{"compound": "cubic KHgTlTe", "space_group": "F-43m", "method": "r2SCAN meta-GGA", "energy of formation [eV/atom]": -0.58}
{"compound": "tetragonal In4AlP4Sb", "space_group": "I-4m2", "method": "DFT (PBEsol)", "energy of formation [eV/atom]": -0.21}
{"compound": "tetragonal W2IrRh3Al2", "space_group": "I4mm", "method": "PET-MAD-S 1.6 (machine-learned potential)", "energy of formation [eV/atom]": -0.61}
{"compound": "NbW2Mo", "space_group": "Immm", "method": "DFT (PBEsol)", "energy of formation [eV/atom]": -0.08}